Computed values

Ti6In2N [P-3m1], (10-10) surface, 10.2 Å film by hybrid DFT (HSE06) → calculated band gap 0.0 eV
BaMgSi [Pnma], (010) surface, 7.1 Å film by DFT-PBEsol → E_vac − E_F 3.1 eV
L12 Pt3Ag [Pm-3m], Y substituting for Ag, 1 in 8 by rMS-RPBEl (remark: doubtful: it includes the strain energy of another functional's geometry) → substitutional energy -3.7 eV
(100) CuMoTi surface [P4/nmm], 4.7 Å thin film by PBEsol+DMFT → largest paramagnetic-state d-shell local moment at long times 0.334 μ_B, instantaneous d-shell moment (maximum over sites) 1.784 μ_B, quasi-particle mass in units of the bare band mass 1.216
In6Ga2Bi [C2/m] by WC (remark: doubtful) → DOS within ~0.2 eV of E_F 0.432 states/eV per atom
(11-20) AlSrSiH surface [P3m1], 8.4 Å thin film by DFT-PBEsol → calculated minimum vertical band gap 0.824 eV
α-W2La2O9, W-site Ba (5-fold site), 1/4 substitution by hybrid DFT (HSE06) → calculated energy separation between the highest filled and lowest empty states 2.567 eV, net magnetic moment of the simulation cell (spin only) 3.999 μ_B, maximum local spin moment 0.731 μ_B
Zn2SnGeP4 [I-4] by PET-OMAD-S (machine-learned potential) → bulk modulus B 75 GPa
Al3Cu2NiZrSc2 [Amm2], neutral Zr antisite on the Cu site, 36 atoms per supercell by r²SCAN+rVV10+SOC → DOS within ~0.4 eV of E_F 0.651 states/eV per atom
MoZrSi [Pnma], Mo-site W, 25% W-doped by MS-B86bl → DOS within ~0.4 eV of E_F 0.441 states/eV per atom
IrMo, (110)-cut slab, approximately 10 Å thick, {100} in cubic notation, with cobalt replacing the outermost iridium by HSEsol → DOS within ~0.2 eV of E_F 0.562 states/eV per atom, spin polarisation in the vicinity of the Fermi level -13.19 %
In2AgAu9 [P4/mmm], Au-site Pd (site 2 of 4), 1/18 substitution by PET-OMat-S (machine-learned potential) → substitutional energy -0.7 eV
Rh2CaB2 [Fddd] by DFT (LDA) (remark: doubtful: it includes the strain energy of another functional's geometry) → ΔH_f -0.6 eV atom⁻¹
Sr4CaO5 [I4/m], (110) surface, 11.3 Å film by vdW-DF → calculated minimum vertical band gap 2.591 eV
Mo2W5Ta [I4/mmm], neutral Mo antisite on the Ta site, 32 atoms per supercell by MS-PBEl → DOS within ~0.4 eV of E_F 0.447 states/eV per atom
Ru4MoHf5 [P4/mmm] by DFT (r2SCAN) → ΔH_f -0.7 eV atom⁻¹